Calculated properties

amorphous SiO$_2$ with 4.1 OH/nm², band of the twist of CH2 bonded to C and O (one mode per cell) at the reacting site after the step O-H* + SiMe3(OEt) → O-SiMe2(OEt)* + CH4, A$_{cell}$ = 1.5 nm²
functional: GGA-PBEsol
remark: not checked against measurements; one small patch, and a learned potential made the glass; the product may have lower forms
IR intensity per cell from the dynamic dipole normal to the surface: 15 km/mol